BaSnS3 (Pnma) | an optimally tuned hybrid (PBE-based, with a spin-orbit correction) | calculated excess of the least direct gap over the band gap, by the optimally tuned hybrid: 0.25 eV
lanthanum zinc oxide La2ZnO4 (Cmce, orthorhombic) | an optimally tuned hybrid (PBE-based, with a spin-orbit correction) | calculated excess of the least direct gap over the band gap, by the optimally tuned hybrid: 0.00 eV
monoclinic fergusonite lutetium orthoniobate | an optimally tuned hybrid (PBE-based, with a spin-orbit correction) | calculated excess of the least direct gap over the band gap, by the optimally tuned hybrid: 0.09 eV
CaF2 (calcium difluoride) (Pnma, orthorhombic) | an optimally tuned hybrid (PBE-based) | calculated excess of the least direct gap over the band gap, by the optimally tuned hybrid: 0.00 eV | tuned share of exact exchange at short range: 43.9 % | spread of the Wannier function that it's tuned on: 0.64 Å²